First-principles data

## intermetallic Sr8Zn2In (C2/m)
DFT (r2SCAN) results
absolute value of eQV_zz/h at the indium nucleus: 32.1 MHz
highest NQR transition frequency for In: 5.30 MHz

## Pa2Ir6B (Fm-3m), 193Ir Mössbauer spectrum
DFT (r2SCAN) results
Ir Mössbauer ΔE_Q: -1.83 mm/s
principal component of the electric field gradient at the iridium site: -11.9 ×10²¹ V/m²
Ir quadrupolar asymmetry parameter η_Q: 0.00

## Na (Im-3m)
LAK results
θ_D: 158 K
measured: Debye temperature = 159 K (calorimetric, fit to specific heat near half the Debye temperature)

## Sr2AuP (strontium gold phosphide) (P2_1/m)
HSE06+SOC results
undoped thermopower S at 600 K with relaxation time inversely proportional to the DOS: -874 uV/K
undoped thermopower S at 900 K with relaxation time inversely proportional to the DOS: -609 uV/K

## TaNbMoFe (F-43m)
r2SCAN+SOC results
magnetocrystalline anisotropy coefficient: 0.0027 MJ/m³
MAE: 0.0010 meV per magnetic atom

## SrSnTa2O7 (strontium tin tantalum oxide) (I-4m2)
HSE06+SOC results
S_undoped(600 K): -495 uV/K

## Ba2Pd2Au (C2/m)
DFT (r2SCAN) results
principal component of the electric field gradient at the gold site: 30.4 ×10²¹ V/m²
Au quadrupolar asymmetry parameter η_Q: 0.09
absolute value of eQV_zz/h at the gold nucleus: 402 MHz
highest NQR transition frequency for Au: 201 MHz

## intermetallic MnBe12 (I4/mmm)
r2SCAN+SOC results
magnetocrystalline anisotropy coefficient: -0.084 MJ/m³
MAE: -0.056 meV per magnetic atom

## K3Ag3As2 (potassium silver arsenide) (R-3m)
r2SCAN+SOC results
ratio of c-axis electrical conductivity to relaxation time at 600 K without doping: 6.3e-06 ×10¹⁸ per Ω m s

## intermetallic VRhIr (Cmcm)
DFT (r2SCAN) results
Rh quadrupolar asymmetry parameter η_Q: 0.30

## ordered Mg0.8Zn0.2O (C2/m), H interstitial defect (H_i), at the defect's most favorable μ limit
r2SCAN with HSE06 band edges results
charge-state +1 formation energy (E_F at the VB maximum): -0.78 eV

## Ce2NHCl2 (Ibam)
DFT (r2SCAN) results
number of electrons in occupied 1s states per H atom: 1.2
barycentre of the filled part of the H 1s band referenced to the valence band edge E_v: -4.22 eV
number of electrons in occupied 3p states per Cl atom: 5.4
barycentre of the filled part of the Cl 3p band referenced to the valence band edge E_v: -5.51 eV

## C16H20MnN6O8 (P-1)
r2SCAN+SOC results
magnetocrystalline anisotropy coefficient: 0.0038 MJ/m³
MAE: 0.010 meV per magnetic atom

## SrGe2P2 (P4_2mc), P vacancy (V_P)
DD-RSH-CAM results
(+1/0) CTL above the VBM: 0.55 eV
(+1/0) CTL below the CBM: 0.58 eV
(0/-1) CTL above the VBM: 0.62 eV
(0/-1) CTL below the CBM: 0.51 eV

## ZrMo2O8 (zirconium molybdenum oxide) (P-3m1), neutral O vacancy (V_O), 2d site at (1/3, 2/3, 0.62), O-rich limit
r2SCAN+rVV10 results
ΔE_f: 4.8 eV

## intermetallic TaCo5 (Cmmm)
r2SCAN+SOC results
magnetocrystalline anisotropy coefficient: 0.40 MJ/m³
MAE: 0.035 meV per magnetic atom
μ₀H_K: 0.93 T
dimensionless magnetic hardness (κ): 0.66
BH_max limit: 232 kJ/m³

## SrAl2Si2O8 (C2/c), p-type carriers
r2SCAN+SOC results
remark: The holes are so heavy that they may hop rather than move in bands, which the calculation assumes
peak thermoelectric power factor per relaxation time at 900 K: 5.7 ×10¹⁰ W/(m K² s)

## AuGaS2 (gold gallium sulfide) (Cc)
DFT (r2SCAN) results
rms vibrational amplitude of gold along a single axis at T = 0 K: 0.040 Å
rms vibrational amplitude of gallium along a single axis at T = 0 K: 0.045 Å
rms vibrational amplitude of sulfur along a single axis at T = 0 K: 0.052 Å

## AgPoBr4 (Cccm)
r2SCAN+rVV10 results
luminous transmittance of a 10 nm thick film: 70 %

## SnSb2Te4/PbI2 van der Waals heterostructure
r2SCAN+rVV10 results
interface dipole: 0.05 eV

## KAu(N3)4 (C2/c)
DFT (r2SCAN) results
absolute value of eQV_zz/h at the gold nucleus: 245 MHz
highest NQR transition frequency for Au: 123 MHz

## intermetallic ScPtAg2 (I4/mmm)
DFT (r2SCAN) results
principal component of the electric field gradient at the platinum site: -31.1 ×10²¹ V/m²
Pt quadrupolar asymmetry parameter η_Q: 0.00

## C11H15ClN4O2 (P-1)
r2SCAN+rVV10 shifted to the HSE06 gap results
Abbe no.: 8.9

## Co3TeO8 (C2/m)
r2SCAN+U+rVV10 results
magnetization M: 0.0 μB/atom